Simulation summary

Within HSE06, Cd2HgS3Se3Zn3 [Cm] (remark: doubtful: it includes the strain energy of another functional's geometry) is found to have a mixing enthalpy with respect to Cm Cd2Hg4S3Se3 and Cm Cd2Zn4S3Se3 of 3.369 meV atom⁻¹.
A neutral vacancy on the fluorine sublattice (site 2 of 3) in F7K3Ni2 [I4/mmm] (24 atoms/cell) was studied in DD-r²SCANH (remark: not the ground state; doubtful), where its computed largest gap near E_F equals 3.759 eV.
Within HSE06, the (110) surface of VRh3Ga2 [P4/mmm] (6.0 Å film) is found to have a computed E_gap of 0.00 eV.
Within HSE06, the Hf2In3Mg(1 0 0) surface [Cmmm] (film thickness 8.3 Å) (remark: doubtful: it includes the strain energy of another functional's geometry) is found to have a γ_surf of 1.49 J m-2.
Within r2SCAN, gold on the nickel site in L12 FeNi3 [Pm-3m] (1 of 24 replaced) is found to have a unit-cell edge length a of 3.540 Å, a ⟨d⟩ from the doped site to its 12 NNs of 2.572 Å and an atomic volume change ΔΩ/Ω_0 of 2.225 %.
the Pd3Rb2S4(0 1 0) surface [Fddd] (film thickness 5.4 Å) was studied in r2SCAN, where its conduction band minimum below the vacuum level equals 3.47 eV.
A (11-20)-oriented slab of AsCuMg (ca. 8 Å thick, in the ordered crystal's own setting, outermost Mg sites occupied by Cd) was studied in HSEsol+SOC, where its computed minimum direct band gap equals 0.674 eV.
In experiments on undoped O2Te (α, P41212), the optical gap is 3.75 eV. Within r2SCAN, iron on the tellurium site in alpha-O2Te [P4_12_12] (1 of 16 replaced) is found to have a computed largest gap near E_F of 0.887 eV and a computed gap between the highest occupied and lowest unoccupied levels of 0.887 eV.